First-principles data

Task: estimate the PET-OMAD-S (machine-learned potential) result for the (10-10) surface plane of hexagonal Sc3IrRh2Sn3 (P-62m) (film thickness 6.4 Å).
Answer: γ_surf 1.52 J/m2

Q: What does r2SCAN+SOC give for the (10-11) surface plane of rhombohedral Nb6Ru7 (R-3m) (film thickness 4.4 Å) (remark: doubtful: it includes the strain energy of another functional's geometry)?
A: The γ_surf is 2.65 J/m2.

Q: What does r2SCAN+rVV10 give for the (11-20) surface of CaMg2AsSb (P3m1) (9.0 Å film) (remark: doubtful: it includes the strain energy of another functional's geometry)?
A: The γ_surf is 0.86 J/m2.

Task: estimate the PET-MAD-S 1.6 (machine-learned potential) result for the (001) surface of Sr3Pd2As3 (Cmcm) (7.9 Å film).
Answer: γ_surf 0.75 J/m2

Task: estimate the r2SCAN result for the (110) surface plane of D03 Ta3W (Fm-3m) (film thickness 9.2 Å).
Answer: γ_surf 2.74 J/m2

Q: What does PET-OMAD-S (machine-learned potential) give for the (11-20) surface plane of rhombohedral AgCl (R3m) (film thickness 8.4 Å)?
A: The γ_surf is 0.05 J/m2.

Task: estimate the vdW-DF3-opt2 result for the (010) surface plane of monoclinic NaSnF2Cl (P2_1/m) (film thickness 9.9 Å) (remark: doubtful: it includes the strain energy of another functional's geometry).
Answer: γ_surf 0.32 J/m2

Task: estimate the LDA result for the (010) surface plane of monoclinic Sc2MnFeCGe2 (Cm) (film thickness 7.3 Å) (remark: doubtful: it includes the strain energy of another functional's geometry).
Answer: γ_surf 2.47 J/m2